Within r²SCAN+U, cupric selenite [No. 2] is found to have a mean Bader basin volume (Cu) of 10.1 Å³, a mean Bader basin volume (Se) of 16.2 Å³ and a mean Bader basin volume (O) of 13.6 Å³.
Within r2SCAN, B2FeMn [No. 31] is found to have a states at the Fermi level per eV per atom of its element (Mn 3d) of 0.64, a states at the Fermi level per eV per atom of its element (Fe 3d) of 0.75 and a states at the Fermi level per eV per atom of its element (B 2p) of 0.11.
C7H7CuNO6 [No. 15] was studied in HSE06, where its sizes of the largest moments within atomic spheres (Cu) equals 0.78 μB.
Within r2SCAN, LaAuGa3 [I-4m2] is found to have a colour CIELAB (L*) of 82, a colour CIELAB (a*) of 1, a colour CIELAB (b*) of 0.00 and a colour CIELAB (C*) of 1.
Li2Na2O4Rh [No. 12] was studied in HSE06, where its sizes of the largest moments within atomic spheres (Rh) equals 0.59 μB.
As2NiZr3 [No. 62] was studied in r2SCAN, where its volume equals 18.0 Å³/atom.
LiMo3O16P3 [No. 2] was studied in r²SCAN+U, where its electron mass (at 5° from a) equals 3.2 m_e and its electron mass (at 7° from the normal to the ac plane) equals 21 m_e.
Within r2SCAN, Al5Na17O16 [No. 8] is found to have a volume of 13.2 Å³/atom.
AgF4Y [No. 65] was studied in r²SCAN shifted to the HSE06 gap, where its onset of direct absorption at 1 per μm equals 5.36 eV, its calculated onset above band gap equals 1.05 eV, its onset of direct absorption at 10 per μm equals 7.73 eV, its direct absorption at 589 nm equals 0.00 per μm and its efficiency of an ideal solar cell 0.5 μm thick by direct absorption equals 0.0 %.
Within r2SCAN, Mn4CoRu3 [P4/mmm] is found to have a mean Bader charge (Mn) of 0.63 e, a mean Bader charge (Co) of -0.45 e and a mean Bader charge (Ru) of -0.69 e.
AuIrNi [No. 129] was studied in r2SCAN, where its mean spins with what they induce (Ni) equals 0.67 μB and its mean spins with what they induce (Ir) equals 0.33 μB.
Rb2NaGaO3 [C2/m] was studied in r2SCAN, where its electron density of states mass equals 0.38 m_e, its effective density of conduction states at 300 K equals 6e+18 per cm³, its distance to the next conduction band equals 2.37 eV, its hole mass equals 11 m_e, its hole density of states mass equals 8.6 m_e and its effective density of valence states at 300 K equals 6.3e+20 per cm³.
Within r²SCAN+rVV10, C9H12ClN [No. 2] is found to have an electron density of states mass of 14 m_e, an effective density of conduction states at 300 K of 1.3e+21 per cm³, a distance to the next conduction band of 0.06 eV, a hole mass of 8.7 m_e, a hole density of states mass of 9.5 m_e and an effective density of valence states at 300 K of 7.3e+20 per cm³.
Within r2SCAN, B2In5Pt6 [No. 189] is found to have an absorption of a small sphere in water (400 to 700 nm) of 12 μm²/μm³ and an absorption of a small sphere in water (700 to 1350 nm) of 6.8 μm²/μm³.
Li6MgH8 [Fm-3m] was studied in r2SCAN, where its volume equals 9.0 Å³/atom.
C11H11CaNO7 [No. 2] was studied in r²SCAN+rVV10, where its nearest neighbours (O–H) equals 0.99 Å, its nearest neighbours (C–H) equals 1.08 Å, its nearest neighbours (C–O) equals 1.24 Å, its nearest neighbours (C–N) equals 1.33 Å, its nearest neighbours (C–C) equals 1.39 Å and its nearest neighbours (Ca–O) equals 2.28 Å.
SrCaZrTiO6 [F-43m] was studied in HSE06, where its calculated least direct gap equals 4.02 eV and its calculated band gap with spin-orbit coupling equals 4.00 eV.
NbO8P2Sn [No. 12] was studied in HSE06, where its sizes of the largest moments within atomic spheres (Nb) equals 0.47 μB.
Within r2SCAN, AgIn12La3 [No. 123] is found to have a states at the Fermi level per eV per atom of its element (La 5d) of 0.43, a states at the Fermi level per eV per atom of its element (La 4f) of 0.10, a states at the Fermi level per eV per atom of its element (Ag 4d) of 0.044, a states at the Fermi level per eV per atom of its element (In 5s) of 0.076 and a states at the Fermi level per eV per atom of its element (In 5p) of 0.23.
YSe3 [C2] was studied in r²SCAN+rVV10, where its mean Bader basin volume (Y) equals 15.1 Å³ and its mean Bader basin volume (Se) equals 31.4 Å³.
Within r²SCAN+rVV10, Cl6Se2Tl [No. 15] is found to have an electrons per atom (filled shells, Tl 6s) of 1.9, a band centre from the Fermi level (filled shells, Tl 6s) of -3.76 eV, an electrons per atom (filled shells, Tl 6p) of 0.8, an electrons per atom (filled shells, Se 4p) of 3.4, an electrons per atom (filled shells, Cl 3p) of 5.3 and a band centre from the Fermi level (filled shells, Cl 3p) of -2.91 eV.
Within HSE06, F3RbTl2 [No. 26] is found to have a calculated least direct gap of 3.42 eV, a calculated band gap with spin-orbit coupling of 3.08 eV and a calculated least direct gap with spin-orbit coupling of 3.32 eV.
BaPt6Ga4 [P-6m2] was studied in r2SCAN, where its electrons per atom (filled shells, Ba 5p) equals 5.9, its band centre from the Fermi level (filled shells, Ba 5p) equals -13.08 eV, its electrons per atom (filled shells, Pt 5d) equals 9.0, its band centre from the Fermi level (filled shells, Pt 5d) equals -3.53 eV, its electrons per atom (filled shells, Ga 4s) equals 1.2 and its band centre from the Fermi level (filled shells, Ga 4s) equals -7.18 eV.
CMn2ScSi2Y [No. 8] was studied in r2SCAN, where its field gradient Vzz (C) equals -2.32 ×10²¹ V/m² and its field gradient's asymmetry (C) equals 0.26.